Calculated properties

## Ge, interstitial vanadium diffusion, path: the lowest for long-range travel, charge +1
HSE results
remark: a doubtful electronic state
migration energy barrier: 0.65 eV

## HfO2:(Sc,F) in the polar Pca2₁ phase, 3.12% cation-site Sc and 1.56% anion-site F, σ = 0, single SQS configuration, Hf31ScO63F
r²SCAN+rVV10 results
remark: not checked against measurements
average ion-clamped dielectric constant ε∞: 4.70

## gas-phase dissociative ionization e⁻ + VO(OMe)3 → V(OMe)3 + O⁺ + 2 e⁻
ωB97M-V//ωB97X-D3(BJ) results
remark: not checked against measurements
thermochemical onset at 0 K: 19.59 eV

## C interstitial at the asymmetric Σ75 (3 -4 0)/(2 -11 10) grain boundary in bcc Mo (52.2°), site no. 102 of 140 in order of increasing energy from a machine-learning potential, 0.67 solutes per nm²
GGA-PBEsol results
remark: not checked against measurements
ΔE_seg (reference: solute at its most stable site in bulk Mo, negative = favourable): -0.44 eV

## O vacancy near the interface of amorphous Al2O3 on monolayer MoS2, 1.5 Å into the amorphous Al2O3 from interface 1, total charge +1, reaction: H in the O vacancy → the vacancy + H on a nearby anion
HISS + transition-state theory with a kT/h prefactor results
remark: one path at one site in one model; may include a change elsewhere in the stack; not checked against measurements
log10(k_forward [s⁻¹]), ZPE included, at 125 °C: -24.3
log10(k_forward [s⁻¹]), ZPE included, at 400 °C: -8.8
log10 k_−1 (k_−1 in s⁻¹, reverse step, ZPE-corrected) at 125 °C: -4.9
log10 k_−1 (k_−1 in s⁻¹, reverse step, ZPE-corrected) at 400 °C: 2.6

## amorphous MgSiO3, reaction Si-O + H2O → Si-OH + H-O of one molecule with one Si-O bond, at one 1.71 Å bond picked for a low product, with the attacked Si bonded to 4 O, and the leaving O to 2 Si and 1 Mg at angles of 112° and 112° to the bond
transition-state theory on r²SCAN+rVV10 results
remark: not checked against measurements; a learned potential made the glass; other bonds change too; may be several orders of magnitude too high; the search is unsure in glasses with a metal; counted from a lower form of the glass; no tunnelling or back reaction
base-10 logarithm of the per-bond reaction rate in s⁻¹ under equilibrium with the gas phase (p = 1 bar, T = 25 °C): -28.5

## interstitial H in amorphous In-Zn-O with an In/Zn atomic ratio of 1/5
DD-PBE0 results
remark: a learned potential made the glass; not checked against measurements; some of its traps are shallow in r2SCAN, and may ionise in a larger cell
spread (1σ) of the +1/-1 defect transition level over sites: 0.21 eV
site-to-site standard deviation of the +1/-1 thermodynamic transition level, allowing any energy-lowering hop in each charge state: 0.25 eV

## otherwise clean Si(001)-2×1, with one P atom in the nearest like top site that isn't bonded to the site, reaction H* + H* → H2(g) (recombinative desorption) at neighbouring atoms of two dimers in one row (Si-H and Si-H), 2.36 nm² cell
r²SCAN+rVV10 results
remark: not checked against measurements; a bare dimer is flat rather than buckled in some state; includes a rearrangement after desorption
desorption energy of the gaseous product: -0.10 eV

## zircon-type ZrSiO4, point defect N_O, charge 0, spin 1/2, about Cs symmetry, nucleus: Zr with 7 O at 2.13 to 2.33 Å and 1 N at 2.28 Å, 2.28 Å from the atom with the most spin
r²SCAN on HSE06 geometries results
⁹¹Zr quadrupole coupling constant CQ: -22.2 MHz
integrated spin magnetization in the atom's Voronoi volume: -0.013 electrons

## bromellite (BeO), point defect Cu_i
HSE results
remark: a lower state may be missing; the carriers may be the host's own; a charge may not be stable; a further charge may be stable; this method missed its lab check
highest stable charge state: 3 e

## a-In-Zn-O (cation ratio In:Zn = 1:1), O atom (neighbours Zn at 2.03 Å (which has 4 O), In at 2.17 Å (5 O), In at 2.31 Å (4 O), In at 2.49 Å (5 O); 3.02 Å from the defect) at an O vacancy (charge +1; the missing O was bonded to 2 In and 1 Zn; nearest metals In at 2.0 Å, Zn at 2.1 Å, In at 2.3 Å, In at 3.1 Å and Zn at 3.8 Å)
r²SCAN results
remark: not checked against measurements; a learned potential made the glass; it may ionize in a larger cell; this form is never the stable one in HSE06
isotropic component of the ¹⁷O hyperfine tensor: -62.1 MHz
principal ¹⁷O hyperfine coupling constant of smallest magnitude: -51.4 MHz
¹⁷O hyperfine coupling Ayy (intermediate-magnitude principal value): -51.5 MHz
largest-magnitude principal component of the oxygen-17 hyperfine interaction: -83.5 MHz

## gas-phase reaction SiH2(NHtBu)2 + NH3 → SiH(NH2)(NHtBu)2 + H2
CCSD(T)//PBE0-D3(BJ) results
remark: not checked against measurements; the barrier from the reactants' complex may be much higher
one-step activation enthalpy at 298 K relative to the separated reactants: 140.6 kJ mol⁻¹